[r²SCAN+U] FeO (P21/c): E_f = -1.43 eV per atom; vs expt.: FeO (wustite, Fm-3m): formation enthalpy = -272 kJ/mol, or -1.4098 eV/atom (298 K)
[rev-vdW-DF2] monoclinic GaTeSe5Cl3 (Cm, monoclinic): E_f = -0.38 eV per atom
[r2SCAN] triclinic Na4PdO3 (P-1, triclinic): E_f = -1.24 eV per atom
[r2SCAN] BaNiCuGe2 (I-4m2): E_f = -0.39 eV per atom
[r²SCAN+rVV10] monoclinic BiAs2Te3I3 (C2/m, monoclinic): E_f = -0.20 eV per atom
[r2SCAN] hexagonal LaAuPb (P63mc, hexagonal): E_f = -0.84 eV per atom
[PBE] tetragonal Pb3IF5 (P4/n, tetragonal): E_f = -2.04 eV per atom
[r2SCAN] tetragonal Rb2K4Kr3Te3 (I4/mmm, tetragonal): E_f = -0.89 eV per atom
[PBE] hexagonal RbZnP (P63/mmc, hexagonal): E_f = -0.44 eV per atom
[r2SCAN] rhombohedral LiMnCr2O6 (R3, rhombohedral): E_f = -2.21 eV per atom
[r2SCAN] W2IrB6 (Cmcm): E_f = -0.34 eV per atom
[r²SCAN+rVV10] tetragonal MgTlBi (P4/nmm, tetragonal): E_f = -0.20 eV per atom
[r2SCAN] tetragonal beryllium arsenide (I41/acd, tetragonal): E_f = -0.17 eV per atom
[PBE] cubic SmTl3 (Pm-3m, cubic): E_f = -0.28 eV per atom; vs expt.: formation enthalpy = -37.91 kcal/mol, or -0.411 eV/atom (AuCu3 type, 298 K, DTA)
[r2SCAN] orthorhombic Th2Ru3Ir3B4 (Cmmm, orthorhombic): E_f = -0.69 eV per atom
[PBE0] KSc(SO4)2 (C2): E_f = -2.07 eV per atom
[r²SCAN+rVV10] rhombohedral Li2PtI6 (R-3, rhombohedral): E_f = -0.72 eV per atom
[HSEsol] Cs2NaInCl6 (Fm-3m): E_f = -1.83 eV per atom
[r2SCAN] rhombohedral Rb3Au3Bi2 (R-3m, rhombohedral): E_f = -0.45 eV per atom
[r2SCAN] orthorhombic LiZn2BO4 (Pmn21, orthorhombic): E_f = -2.09 eV per atom
[r2SCAN] cubic Cu3Ga (Pm-3m, cubic): E_f = -0.10 eV per atom
[r2SCAN] cubic CaZn2 (Fd-3m, cubic): E_f = -0.28 eV per atom; vs expt.: CaZn2 (Imma): formation enthalpy = -22.5 kcal/mol (298 K)
[r²SCAN+U+rVV10] trigonal ZrVCl6 (P-31c, trigonal): E_f = -1.92 eV per atom
[r2SCAN] trigonal Ti3C2 (P-3m1, trigonal): E_f = -0.85 eV per atom